With LAK on r²SCAN geometries, we obtain for In-site-doped InGaZnO4 (R3m, Nb/(Nb + In) = 6.25 at.%, N_Nb = 7.7×10²⁰ cm⁻³) (Ga and Zn on distinct layers, neutral supercell dopants, host r2SCAN lattice constants, 3m site symmetry, SOC neglected) (remark: not checked against measurements; another form is close in energy, and other methods may prefer it) a first moment of the lowest majority-spin Nb d conduction-band level above the VBM of 2.25 eV, a low-energy edge of the first majority-spin niobium d level in the conduction band, referenced to the valence band top of 2.23 eV, a lowest majority-spin Nb d CB resonance, upper edge above Ev of 2.29 eV, a lowest majority-spin Nb d-level occupancy in the CB of 100 % and a localization on Nb of the lowest majority-spin Nb d level in the CB of 76 %.